α-cristobalite SiO$_{2}$(101) at 4.9 NH$_{2}$/nm², etch step (*O)3Si(NH2) + HF(g) + HF(g) → (*O)2SiF(NH2) + *OH + HF(g) (HF breaking the Si-O back bond, with a second HF as the proton's relay), 1.63 nm² slab model / HSE06-D3(BJ)//r2SCAN+rVV10 with a ωB97M-V cluster correction (remark: not checked against measurements; a better way to the gas may need less; the surface is metastable, as it has a lower form) / desorption energy of the gas-phase product 0.58 eV
single interstitial Cu atom in a-W$_{4}$N, relaxed from the largest voids, site-averaged / PBEsol on r2SCAN geometries (remark: the same calculation in r2SCAN missed its lab check; a learned potential made the glass; an estimate, as the glass settled further at some sites; single hops understate the barrier to diffusion) / E$_{sol}$ at the saddle point of the easiest hop, referenced to bulk Cu 2.75 eV
HfSiO4 (I41/amd), Si on Hf's site next to Si on Hf's site, charge 0 / DFT (r2SCAN) / 2-atom average of the O net atomic charge (Bader) at 1.3 Å from the defect center -1.60 e / 2-atom average of the Si net atomic charge (Bader) at 2.1 Å from the defect center 3.22 e / 2-atom average of the O net atomic charge (Bader) at 2.4 Å from the defect center -1.59 e / average Bader charge of 2 O atoms 2.8 Å from the defect center (lower-valued of 2 types at that distance) -1.58 e / 2-atom average QTAIM charge for the higher-valued of 2 kinds of O site 2.8 Å from the defect centre -1.47 e / 2-atom average of the O net atomic charge (Bader) at 3.4 Å from the defect center -1.57 e
hydroxylated rutile SnO2(110), with 4.7 terminal OH and 4.7 bridging OH per nm², ordered monolayer of the aminosilane C16H37NSi (O-H* + R-SiMe2(NMe2) → O-SiMe2R* + HNMe2, R = dodecyl) / rev-vdW-DF2 (remark: this kind of calculation missed its lab check; sensitive to the slab's thickness) / optimal packing density in terms of energy per molecule, comparing 2.33 and 3.11 2.33 molecules/nm²
gaseous MoF5(NHtBu), name: (tert-butylamido)pentafluoromolybdenum / G0W0@ωB97X-D3(BJ)//ωB97X-D3(BJ) (remark: not checked against measurements) / vertical ionization energy from occupied level 25 (counted from the HOMO, degenerate levels as one) 35.6 eV / vertical ionization energy from occupied level 26 (counted from the HOMO, degenerate levels as one) 36.5 eV
a-InZnO (In:Zn = 5:1), O atom (bonded to 4 In; 3.78 Å from the defect) at interstitial H (charge -1; as a hydroxyl; nearest metals Zn at 2.4 Å, In at 2.6 Å, In at 2.6 Å, In at 2.7 Å and In at 2.9 Å) / HSE06 on r2SCAN geometries (remark: such values missed their lab check; a learned potential made the glass; metals trap two of the electrons, and in HSE06 such forms are almost never as stable as charge +1; includes a lasting rearrangement of the glass) / ¹⁷O quadrupole coupling constant (C_Q) 2.35 MHz
bare W(110), O atom (in C4H10O2P; bonded to P, and to W of the surface; accepting an H bond from O) of reacted BuPO3H2 (split into C4H10O2P (on W) and OH (on W)), coverage 0.67 per nm² / r2SCAN+rVV10 (remark: other products may be lower) / internuclear distance of the oxygen-phosphorus bond 1.58 Å / oxygen–tungsten bond distance to the surface 2.12 Å / H···acceptor distance of the hydrogen bond accepted from O 1.87 Å / Δz above the uppermost heavy atom of the adsorbate-free surface 2.2 Å
gas-phase abstraction Ta((CH3)3CN)(N(CH3)2)3 + OH → Ta((CH3)3CN)(CH3NCH2)(N(CH3)2)2 + H2O / PBE0-D3(BJ)//ωB97X-D3(BJ) (remark: the same calculation in ωB97M-V missed its lab check on transition metals' reaction enthalpies) / Δ$_{r}$H(298 K) -117.6 kJ mol⁻¹
amorphous phase of In-Ga-Zn-O with 1:4:1 cation stoichiometry, Ga atom (bonded to 4 O; 3.59 Å from the defect) at an O vacancy holding two H (charge +2; as one H on metal and a hydroxyl; the missing O was bonded to 1 In, 1 Ga and 1 Zn; nearest metals Ga at 2.1 Å, Zn at 2.2 Å, In at 2.7 Å, Ga at 2.8 Å and Zn at 3.1 Å) / HSE06 on r2SCAN geometries (remark: such values missed their lab check; a learned potential made the glass) / ⁷¹Ga NMR quadrupolar coupling parameter C_Q 15.9 MHz
amorphous In-Ga-Zn oxide (In:Ga:Zn = 3:1:1), Ga atom (bonded to 4 O; 3.82 Å from the defect) (the lower in coupling of 2 such) at interstitial H (charge -1; as a hydroxyl; nearest metals Ga at 2.6 Å, Ga at 2.7 Å, In at 2.7 Å, In at 2.8 Å and In at 3.2 Å) / DFT (r2SCAN) (remark: such values missed their lab check; a learned potential made the glass; metals trap two of the electrons, and in HSE06 such forms are almost never as stable as charge +1; the sign means little, as η is near 1) / ⁷¹Ga NMR quadrupolar coupling parameter C_Q -22.4 MHz / quadrupolar asymmetry 0.99
adsorbate-free Ge(100) with tilted dimers in a p(2×2) arrangement, band of the C-H stretch of CH3 bonded to N (the highest in wavenumber of 3 such; 3 modes per cell) at the reacting site after the step Hf(NMe2)4 → Hf(NMe2)3* + NMe2*, A$_{cell}$ = 1.3 nm² / DFT-PBEsol (remark: another conformer than in r2SCAN+rVV10; the product may have lower forms) / harmonic vibrational frequency (intensity-weighted average) 2908 cm^-1
monoclinic HfO$_{2}$ (No. 14), interstitial Rh ($\mathrm{Rh_{i}}$), charge +2, spin 1/2, about Ci symmetry, nucleus: O with 4 Hf at 2.18 to 2.28 Å, 2.61 Å from the atom with the most spin, mean of 2 alike / r2SCAN on HSE06 geometries / N↑ − N↓ in the atom's Voronoi cell 0.082 electrons